r²SCAN run on TbFe2Ge2 (001) surface (I4/mmm, #139) finished: surface energy per unit area = 1.6 J/m²
r²SCAN run on ordered Ba0.75Sr0.25MgF4 (010) surface (Cm, #8) finished: surface energy per unit area = 0.6 J/m²
r²SCAN run on LiNb8O10 (001) surface (I41/amd, #141) finished: surface energy per unit area = 0.8 J/m²
r²SCAN run on β-ditantalum hydride (001) surface finished: surface energy per unit area = 2.1 J/m²
r²SCAN run on MgZr3Co8 (10-11) surface (R3m, #160) finished: surface energy per unit area = 2.2 J/m²
PBEsol run on BaZn2Sb2 (011) surface (Pnma, #62) finished: surface energy per unit area = 0.6 J/m²
r²SCAN run on AgCoF6 (010) surface (P-1, #2) finished: surface energy per unit area = 0.1 J/m²
r²SCAN run on ZnInAsSe (122) surface (Pmn21, #31) finished: surface energy per unit area = 0.5 J/m²
r²SCAN run on YAg4Zn2 (321) surface (I4/mmm, #139) finished: surface energy per unit area = 1.1 J/m²
r²SCAN run on VFe4Co (001) surface (P4/mmm, #123) finished: surface energy per unit area = 2.9 J/m²
r²SCAN run on ordered FeGa0.25Al0.75 (112) surface (Pmmm, #47) finished: surface energy per unit area = 1.5 J/m²
r²SCAN+rVV10 run on Ruddlesden-Popper Ca4Ti3O10 (001) surface finished: surface energy per unit area = 1.1 J/m²